With r2SCAN with HSE06 band edges, we obtain for B replacing O in orthorhombic HfO₂ (hafnium oxide) in Pca2₁ (4a site, nearest neighbours 3 Hf + 1 O, d_avg = 2.21 Å) a max. stable charge state q of 5 e and a lowest stable charge state q of -3 e.
Calculations on the reaction YCl3(TMEDA)* + 3 H* (on O) → Y vacancy holding 3 H + YCl3(TMEDA)(g) (TMEDA = tetramethylethylenediamine) at a top Y atom (originally bonded to 5 O) on clean Y₂O₃(111) surface of the bixbyite phase (lateral cell area of 1.94 nm²) with HSE06-D3(BJ)//r2SCAN+rVV10 (remark: not checked against measurements; a state may be metastable) yield an energy cost of releasing the etch product from the surface into the gas phase of 4.67 eV.
With PBE0-D3(BJ), we obtain for the gas-phase reaction MnCp(CO)2(PMe3) → MnCp(CO)(PMe3) + CO (remark: this method missed its lab check) a reaction enthalpy for bond cleavage at 298 K of 199.8 kJ/mol and an entropy of reaction at 298 K and 1 bar of 192 J/(mol K).
With PBEsol, we obtain for Ca/Si co-substituted wurtzite AlN with cation-site fractions of 16.7% Ca and 16.7% Si (σ = 0, single SQS configuration, Al₃₂Ca₈Si₈N₄₈) (remark: not checked against measurements) an a of 3.187 angstrom and a c of 5.080 angstrom.
Calculations on one NH3 molecule in amorphous SiO2 with one OH group to six Si (modelled as Si36O75H6) (at one cell's bottleneck, centred 0.6 Å from the nearest atom of the undisturbed glass, closest contact H to O 2.01 Å, at the transition state) with r2SCAN+rVV10 (remark: the glass is a bond-switching model; what the saddle joins is unconfirmed; the barrier is only a lower bound for its path; a lower path may be missing) yield an atoms-in-molecules (AIM) net molecular charge of 0.04 e, a longest molecular bond length of 1.025 angstrom, a maximum atomic displacement of the glass of 2.10 angstrom and a ΔE_strain of the amorphous host of 2.17 eV.
With RPBE//rev-vdW-DF2, we obtain for the reaction Rh(CH3C(CH2)CH3)F5* → RhF5* + CH3C(CH2)CH3* on Al/Rh-terminated RhAl(110) (remark: only an estimate, as no saddle converged) an ETS − EIS, with the adsorbed reactant as initial state of 0.47 eV.
With transition-state theory on r2SCAN+rVV10, we obtain for one Ne atom on free-standing monolayer h-BN with a single B vacancy (remark: not checked against measurements; rough, by a factor of ten or more; no tunnelling) a base-10 logarithm of the membrane-crossing rate per opening in s⁻¹ from the gas phase at 1 bar and 25 °C of -43.8, a log10 A (through-sheet barrier-crossing prefactor A in s⁻¹ per opening, from gas at 1 bar, 25 °C) of 5.5, a base-10 logarithm of the membrane-crossing rate per opening in s⁻¹ from the gas phase at 1 bar and 400 °C of -16.0 and a log10 A (through-sheet barrier-crossing prefactor A in s⁻¹ per opening, from gas at 1 bar, 400 °C) of 5.8.
Calculations on the band of the scissor of PH2 bonded to Si (one mode per cell) at the reacting site after the step PH3(g) → PH2* + H* (at the two atoms of one dimer (bare Si and bare Si)) on adsorbate-free Si(001)-(2x1) (lateral cell size 2.4 nm²) with PBEsol (remark: not checked against measurements; the product may have lower forms) yield a per-cell infrared absorption intensity for light polarized normal to the surface of 1.5 km/mol.
Calculations on CH₃C/PtSi(011), Si-terminated (axes b < a < c) (simulation cell of 1.58 nm² in the surface plane) with optB88-vdW//rev-vdW-DF2 (remark: not checked against measurements; the surface itself rearranges; at best metastable in rev-vdW-DF2; lies above a mixture of thinner and denser layers in rev-vdW-DF2; may be far too high, as forms that rebuild the surface were set aside) yield an average formation energy per adsorbed species at 6.3 per square nanometre, relative to CH₄ and H₂ in the gas phase of 2.44 eV.
Calculations on the reaction C4H10O3P* + H2 → BuPO3H2 + H* at a full inhibitor layer of butylphosphonic acid (bound by BuPO3H2 + OH* → PC4H10O3* + H2O; 5.6 per nm²) on Cu2O(100) with 5.6 bridging OH per nm² (a model of copper's native oxide) (1.43 nm² cell) with HSE06-D3(BJ)//r2SCAN+rVV10 (remark: r2SCAN+rVV10 missed its lab check on layers' densities and losses) yield a reaction energy with the products still adsorbed, referenced to the separated reactants of 0.44 eV, a reaction energy to the fully separated products, referenced to the separated reactants of 1.42 eV and an energy cost of desorbing the volatile by-product of 0.98 eV.
Calculations on the reactant complex of the gas-phase oxidative addition Ru(Me-amd)2(CO) + HCl → RuH(Me-amd)2Cl(CO) (singlet; Me-amd: N,N'-dimethylacetamidinate) with ωB97X-D3(BJ) yield an entropy change from the isolated reactants at 298 K and 1 bar of -141.9 J/(mol K) and a total Hirshfeld charge of the reactant 1 fragment of -0.18 e.
With r2SCAN+rVV10, we obtain for gadolinium-doped wurtzite AlN (4.17% of cation sites) (no applied stress, one quasirandom Al₄₆Gd₂N₄₈ supercell, lowest-energy route found for polarity inversion of 48 f.u., path unconstrained) (remark: not checked against measurements) a ΔEsw (switching barrier) of 83.1 meV per formula unit.